We ran r²SCAN+U on the (0001) surface of CoTiWO6 (space group P-31c) (ending in half a plane of Co over 3 O) and found that its energy of filled surface states above the top of the valence band is 0.26 eV and its mean in-plane tensile surface stress is -2.5 N/m. When the (001) surface plane of C2H5KN3O3PS2 (space group P-1) (H-terminated, with HS beneath) is calculated with r²SCAN+rVV10, the energy of filled surface states above the top of the valence band is 0.17 eV and the mean in-plane tensile surface stress is 0.2 N/m. When the (10-10) surface plane of Ba5Ru2O10 (space group P6_3/mmc) (terminated by a half-occupied layer of Ba4O2, with 2 O beneath) is calculated with r2SCAN, the energy of filled surface states above the top of the valence band is 0.25 eV, the depth of empty surface states below the conduction band minimum is 0.35 eV and the mean in-plane tensile surface stress is 1.1 N/m. When the (210) surface of CdZn3Te4 (space group P-43m) (ending in half a plane of CdZn over Te) is calculated with r²SCAN+rVV10, the energy of filled surface states above the top of the valence band is 0.49 eV and the mean in-plane tensile surface stress is 0.2 N/m. We ran r2SCAN on the (011) surface plane of CaGeSiO5 (space group C2/c) (O-terminated, with 2 O and CaO beneath) and found that its energy of filled surface states above the top of the valence band is 0.59 eV, its depth of empty surface states below the conduction band minimum is 0.20 eV and its mean in-plane tensile surface stress is -0.2 N/m. When the (112) surface plane of scheelite-type RbReO4 (O-terminated, with O and O beneath) is calculated with r2SCAN, the energy of filled surface states above the top of the valence band is 0.17 eV and the mean in-plane tensile surface stress is 0.1 N/m. When the (100) surface plane of Ba2Sc2O5 (space group Pbam) (O-terminated, with BaSc and O beneath) is calculated with r2SCAN, the energy of filled surface states above the top of the valence band is 0.16 eV and the mean in-plane tensile surface stress is 0.8 N/m. When the (100) surface plane of LaSeCl (space group Pnma) (Se-terminated, with Cl beneath) is calculated with r²SCAN+rVV10, the energy of filled surface states above the top of the valence band is 0.31 eV and the mean in-plane tensile surface stress is 1.5 N/m.